Simulation summary

transition-state theory on rev-vdW-DF2//r²SCAN+rVV10 predicts that tetrakis(ethylmethylamido)hafnium adsorbed on a full inhibitor layer of bis(dimethylamino)dimethylsilane (bound by SiMe2(NMe2)2 + H* → SiC4H12N* + C2H7N; 2.1 per nm²), less one molecule per cell, on amorphous SiO2 surface with an OH density of 4.1 nm⁻² (simulation cell cross-section 1.45 nm²) (remark: not checked against measurements; one patch of a glass that a learned potential made; the reference layer relaxed to a lower form; the slab has a lower form; with estimated vibrations) has a log10 of the molecular desorption rate constant in s⁻¹ at 150 °C of 11.7.